Calculated properties

Calculations on monoclinic Rb₂Sr₂W₃O₁₂ (C2) with r2SCAN, of the electrons alone, at long wavelengths yield a refractive index of 1.538 and a birefringence of 0.022.
With PBEsol, of the electrons alone, at long wavelengths, we obtain for cubic Ba₂YAsO₆ (Fm3̄m) a refractive index of 2.127 and a birefringence of 0.000.
With r2SCAN, of the electrons alone, at long wavelengths, we obtain for orthorhombic CsLiZrSe₃ (Cmcm) a refractive index of 2.563 and a birefringence of 0.684.
Calculations on orthorhombic Nd₂TiN₂S₂ (Fmm2) with r2SCAN, of the electrons alone, at long wavelengths yield a refractive index of 3.071 and a birefringence of 0.282.
With r2SCAN, of the electrons alone, at long wavelengths, we obtain for rhombohedral barium tellurite (R3m) a refractive index of 2.183 and a birefringence of 0.148.
With r2SCAN, of the electrons alone, at long wavelengths, we obtain for orthorhombic dicalcium germanide (Pnma) a refractive index of 3.580 and a birefringence of 0.192.
Calculations on cubic Cs₂RbBiF₆ (Fm3̄m) with r2SCAN, of the electrons alone, at long wavelengths yield a refractive index of 1.500 and a birefringence of 0.000.
Calculations on orthorhombic CsHgScSe₃ (Cmcm) with r2SCAN, of the electrons alone, at long wavelengths yield a refractive index of 2.496 and a birefringence of 0.648.
With r2SCAN, of the electrons alone, at long wavelengths, we obtain for orthorhombic zirconium titanate (Pnc2) a refractive index of 2.333 and a birefringence of 0.186. When ZrTiO4 (Pbcn) is measured, the refractive index is 2.2 (film, at 500 nm).
With r2SCAN, of the electrons alone, at long wavelengths, we obtain for orthorhombic strontium fluorochloride (Pnma) a refractive index of 1.666 and a birefringence of 0.022. Experimentally, SrClF (P4/nmm) has a refractive index of 1.651 (at 589 nm, middle principal value).
Calculations on tetragonal zinc tetracyanoplatinate (P4₂/mcm) with r2SCAN, of the electrons alone, at long wavelengths yield a refractive index of 1.637 and a birefringence of 0.133.
With r2SCAN, of the electrons alone, at long wavelengths, we obtain for CaBe2N2 (I4/mcm) a refractive index of 2.185 and a birefringence of 0.039.